Ca6MgAg5 (P2/m) was studied in DFT-r2SCAN, where its stiffness matrix element C44 equals 12.4 GPa, its stiffness matrix element C55 equals 10.5 GPa, its stiffness matrix element C66 equals 13.7 GPa, its stiffness matrix element C15 equals -0.3 GPa, its stiffness matrix element C25 equals 0.7 GPa and its stiffness matrix element C35 equals -0.1 GPa.

MoLaBO₆ (P2₁/c) was studied in DFT-r2SCAN, where its stiffness matrix element C11 equals 170 GPa, its stiffness matrix element C12 equals 53.4 GPa, its stiffness matrix element C13 equals 78.9 GPa, its stiffness matrix element C22 equals 157 GPa, its stiffness matrix element C23 equals 85.0 GPa and its stiffness matrix element C33 equals 168 GPa.

Within DFT-r2SCAN, Al₅AuPtCa (Imm2) is found to have a stiffness matrix element C11 of 154 GPa, a stiffness matrix element C12 of 64.0 GPa, a stiffness matrix element C13 of 46.6 GPa, a stiffness matrix element C22 of 174 GPa, a stiffness matrix element C23 of 71.2 GPa and a stiffness matrix element C33 of 173 GPa.

Within r²SCAN+rVV10, URb₂S₃ (C2/m) is found to have a stiffness matrix element C46 of 9.0 GPa.

Ba₃O₆P (Cm) was studied in DFT-r2SCAN, where its stiffness matrix element C46 equals 1.0 GPa.

C₉H₁₅N₃O (P-1) was studied in r²SCAN+rVV10, where its stiffness matrix element C11 equals 22.1 GPa, its stiffness matrix element C12 equals 8.5 GPa, its stiffness matrix element C13 equals 6.5 GPa, its stiffness matrix element C22 equals 34.2 GPa, its stiffness matrix element C23 equals 10.1 GPa and its stiffness matrix element C33 equals 17.9 GPa.

GaCa₃N₃ (P6₃/m) was studied in DFT-r2SCAN, where its stiffness matrix element C11 equals 165 GPa, its stiffness matrix element C12 equals 45.4 GPa, its stiffness matrix element C13 equals 51.3 GPa, its stiffness matrix element C33 equals 160 GPa and its stiffness matrix element C44 equals 55.3 GPa.

Ga₃MgLa (I-4m2) was studied in DFT-r2SCAN, where its stiffness matrix element C11 equals 117 GPa, its stiffness matrix element C12 equals 40.8 GPa, its stiffness matrix element C13 equals 45.2 GPa, its stiffness matrix element C33 equals 103 GPa, its stiffness matrix element C44 equals 37.1 GPa and its stiffness matrix element C66 equals 49.8 GPa.

Au₂PdMg₅ (Pbam) was studied in DFT-r2SCAN, where its stiffness matrix element C44 equals 42.8 GPa, its stiffness matrix element C55 equals 32.7 GPa and its stiffness matrix element C66 equals 7.8 GPa.

C₇H₅NO₅Sr (P-1) was studied in r²SCAN+rVV10, where its stiffness matrix element C24 equals -2.5 GPa, its stiffness matrix element C25 equals 0.7 GPa, its stiffness matrix element C26 equals -9.8 GPa, its stiffness matrix element C34 equals -9.4 GPa, its stiffness matrix element C35 equals 26.8 GPa and its stiffness matrix element C36 equals -0.8 GPa.

Within DFT-r2SCAN, Pt₃Sr₂ (Immm) is found to have a stiffness matrix element C44 of 26.3 GPa, a stiffness matrix element C55 of 16.7 GPa and a stiffness matrix element C66 of 53.3 GPa.

Zr4RhCu (Cmmm) was studied in DFT-r2SCAN, where its stiffness matrix element C44 equals 59.8 GPa, its stiffness matrix element C55 equals 63.5 GPa and its stiffness matrix element C66 equals 64.3 GPa.

AuGe₂Te₂ (C2/c) was studied in r²SCAN+rVV10, where its stiffness matrix element C11 equals 85.6 GPa, its stiffness matrix element C12 equals 50.4 GPa, its stiffness matrix element C13 equals 33.1 GPa, its stiffness matrix element C22 equals 88.1 GPa, its stiffness matrix element C23 equals 34.0 GPa and its stiffness matrix element C33 equals 75.3 GPa.

Within DFT-r2SCAN, Sn₃Ga₂In (Pn-3m) (remark: elastically unstable) is found to have a stiffness matrix element C11 of 58.6 GPa, a stiffness matrix element C12 of 42.0 GPa and a stiffness matrix element C44 of -10.0 GPa.

monoclinic InSe (C2/m) was studied in r²SCAN+rVV10, where its stiffness matrix element C46 equals -9.6 GPa.

Ti5Si4 (Pnma) was studied in DFT-r2SCAN, where its stiffness matrix element C44 equals 114 GPa, its stiffness matrix element C55 equals 101 GPa and its stiffness matrix element C66 equals 80.6 GPa.